Q: What does r²SCAN give for TaNb2C3 [P-62c] (remark: doubtful: the cell and its end members may not have kept one structure)?
A: The mixing energy relative to TaC and NbC in the P-62m structure is -16.36 meV atom⁻¹.